First-principles data

| crystal | space group | system | functional | electron conductivity mass m*_c from the HSE06 band structure [m0] |
|---|---|---|---|---|
| KInO2 | P63/mmc | carriers: electrons | a thermal average over PBEsol's bands (fitted to HSE06's) | 0.337 |
| tetragonal KMgP | #129 | carriers: electrons | a thermal average over PBEsol's bands (fitted to HSE06's) | 0.240 |